amorphous SiO2 with 4.1 OH/nm², reaction O-H* + MoO2Br2 → O-MoO2Br* + HBr at a full inhibitor layer of acetic acid (bound by AcOH + OH* → C2H3O2* + H2O; 3.4 per nm²), less one molecule per cell,, 1.45 nm² cell, gas at 10 Pa
functional: transition-state theory on HSE06-D3(BJ)//r2SCAN+rVV10
remark: not checked against measurements; one patch of a glass that a learned potential made; the slab has a lower form; with estimated vibrations
log₁₀ of the net reaction rate per surface site (s⁻¹) at 250 °C, side reactions ignored: -0.6
log₁₀ of the net reaction rate per surface site (s⁻¹) at 400 °C, side reactions ignored: -0.6
log₁₀ of the net reaction rate per surface site (s⁻¹) at 550 °C, side reactions ignored: -0.6